Calculated properties

## In$_3$AlO$_6$ in R3, No. 146
MACE-MPA-0 (machine-learned potential) results
lowest q = 0 optical phonon frequency ν$_{opt}$ (minus sign if imaginary): 127.7 cm^-1

## Pb$_2$CdI$_6$ in P$\bar{3}$1m, No. 162
r2SCAN+rVV10 results
remark: doubtful: it includes the strain energy of another functional's geometry
formation energy: -0.98 eV atom⁻¹

## Cd$_3$Sn$_3$Se$_2$Te$_4$ in C2/m, No. 12
r²SCAN results
formation energy: -0.38 eV atom⁻¹

## Ti2TaAl3 in Cmmm
optB88-vdW results
remark: without LO-TO splitting
highest optical phonon frequency at Γ: 303 cm^-1

## Ag$_3$CuCl$_4$ in I$\bar{4}$2m, No. 121, +1.2% isotropic strain within the (100) plane
GGA-PBEsol results
volume: 23.5 A^3/atom

## Ga$_3$Al$_2$P$_4$Sb in R3m, No. 160
SOGGA results
formation energy: -0.31 eV atom⁻¹

## Fe5Rh in C2/m
PBEsol+SOC results
D(E) averaged from about 0.2 eV below to about 0.2 eV above E$_F$: 0.730 states/eV per atom
maximum site-projected spin moment: 2.667 μ_B
maximum absolute local orbital moment: 0.061 μ_B

## Cs$_2$TeS$_2$ in Cmc2$_1$, No. 36
HSE results
formation energy: -0.91 eV atom⁻¹

## NaBi$_2$ in Fd$\bar{3}$m, No. 227
GGA-PBEsol results
bulk elastic modulus: 36 GPa

## HgSc2Se2Te2 in C2, +1.5% biaxial strain in the (001) plane
r2SCAN0 results
computed VBM–CBM gap: 2.64 eV

## Cs$_3$Ag$_3$P$_2$ in R$\bar{3}$m, No. 166
r2SCAN+D3(BJ)-ATM+SOC results
formation energy: -0.41 eV atom⁻¹

## Zr$_3$Se$_4$Te$_2$ in P$\bar{3}$m1, No. 164, lattice fixed to that of Sn$_3$Se$_4$Te$_2$
r2SCAN+rVV10 results
average nearest-neighbor distance: 2.752 Å
Zr-site bond length averaged over the 6 nearest neighbours: 2.777 Å

## Cs3Li2Br5 in Imm2
AM05 results
volume: 34.6 A^3/atom

## Ti2SSeTe2 in P3m1
rVV10 results
volume: 24.8 A^3/atom

## TaVNi6 in Cmmm
r²SCAN results
mean V–neighbor distance (12 nearest neighbors): 2.519 Å

## ilmenite-type zinc metastannate in R$\bar{3}$, No. 148, +3.6% uniaxial strain parallel to [0001]
HSE results
lowest q = 0 optical phonon frequency ν$_{opt}$ (minus sign if imaginary): 101.5 cm^-1

## Zr$_2$SnSe$_3$Te$_3$ in P3m1, No. 156
LDA results
volume: 27.1 A^3/atom

## BeGeSb$_2$ in I$\bar{4}$2d, No. 122
GGA-PBEsol results
remark: without LO-TO splitting
highest optical phonon frequency at Γ: 504 cm^-1

## BeSiAs$_2$ in Pna2$_1$, No. 33
SevenNet-0 (machine-learned potential) results
lowest q = 0 optical phonon frequency ν$_{opt}$ (minus sign if imaginary): 73.63 cm^-1

## Mg$_4$TaNbN$_6$ in C2, No. 5
LDA results
computed VBM–CBM gap: 1.27 eV

## Sn$_2$TaNbO$_7$ in Cm, No. 8, +2% uniaxial strain parallel to [001]
HSE results
computed lowest direct band-gap energy E$_{dir}$: 2.808 eV

## InAl$_4$P$_5$ in Cm, No. 8
PBEsol+D3(BJ) results
volume: 20.8 A^3/atom

## Mn$_3$FeNi$_2$ in P4/mmm, No. 123, +3% biaxial (110) strain at constant perpendicular cell length
vdW-DF-cx results
remark: doubtful: the cells may be in different spin or electronic states, so their differences needn't come from the stated change
D(E) averaged from about 0.2 eV below to about 0.2 eV above E$_F$: 0.963 states/eV per atom
spin polarization near the Fermi level: -22.64 %
maximum site-projected spin moment: 3.474 μ_B

## FeCo$_3$Ni$_2$Zn$_2$N$_2$ in Fmmm, No. 69
r²SCAN results
density: 8.021 g/cc
average nearest-neighbor distance: 2.026 Å
unit-cell parameter a: 7.468 Å
b-axis length: 7.504 Å
c lattice constant: 7.519 Å
mean Fe–neighbor distance (2 nearest neighbors): 1.901 Å

## ScPd$_4$AlGa$_2$ in P4/mmm, No. 123
rev-vdW-DF2 results
D(E) averaged from about 0.2 eV below to about 0.2 eV above E$_F$: 0.438 states/eV per atom

## NbZn2Al in P4/mmm
r2SCAN+SOC results
D(E) averaged from about 0.2 eV below to about 0.2 eV above E$_F$: 0.216 states/eV per atom
Fermi velocity averaged over the Fermi surface: 7.101 10⁵ m/s

## Al$_3$GaN$_4$ in Amm2, No. 38
HSE results
density: 3.875 g/cc
average nearest-neighbor distance: 1.876 Å
unit-cell parameter a: 3.119 Å
b-axis length: 7.499 Å
c lattice constant: 7.574 Å
mean Ga–neighbor distance (4 nearest neighbors): 1.937 Å

## Fe$_5$Pb in P$\bar{3}$m1, No. 164
GGA-PBEsol results
D(E) averaged from about 0.2 eV below to about 0.2 eV above E$_F$: 0.672 states/eV per atom
spin polarization near the Fermi level: -20.57 %
Voigt–Reuss–Hill shear modulus: 57.90 GPa
Hill-averaged Young's modulus: 154.3 GPa
single-crystal elastic constant C11: 286.5 GPa
single-crystal elastic constant C12: 118.0 GPa

## BaPdInZn$_2$ in I4mm, No. 107
rev-vdW-DF2 results
volume: 23.7 A^3/atom

## RbSr$_2$O$_6$At in R$\bar{3}$, No. 148
r²SCAN results
unit-cell parameter a: 6.409 Å
c lattice constant: 14.95 Å
density: 5.308 g/cc
average nearest-neighbor distance: 2.170 Å

## CdSbO$_2$Cl in P2$_1$/m, No. 11
GGA-PBEsol results
static ε$_r$: 15.8

## ZnCN$_2$ (zinc cyanamide) in I$\bar{4}$2d, No. 122, -1% uniaxial strain parallel to [110]
r²SCAN results
remark: without LO-TO splitting
highest optical phonon frequency at Γ: 2111 cm^-1